Computed values

TaNb2C2 [R-3m] by DFT-PBEsol → lowest q = 0 optical phonon frequency ν_opt (minus sign if imaginary) 133.2 cm-1
CrH₆K₂Na [Fm3̄m, cubic] by MACE-MPA-0+D3(BJ) (machine-learned potential) → lowest q = 0 optical phonon frequency ν_opt (minus sign if imaginary) 131.6 cm-1